Simulation summary

| Crystal | Case | Method | Remark | Migration barrier of the pair of substitutional Ti and a vacancy on Cu sites (along [-101]) [eV] | Migration barrier of the pair of substitutional Ti and a vacancy on Cu sites (along [1-21]) [eV] | Migration barrier of the Ti interstitial or interstitialcy (along [-101]) [eV] | Migration barrier of the Ti interstitial or interstitialcy (along [1-21]) [eV] |
|---|---|---|---|---|---|---|---|
| Ti diffusion along the coincidence interface of Cu(111) with two sheets of graphene | matched at 12:13 surface cells, rotated by 16.1°, graphene strained by -1.5% and -1.5% | r²SCAN+rVV10 | the same calculation in r2SCAN missed its lab check; an idealized interface | 0.62 | 0.62 | 0.50 | 0.50 |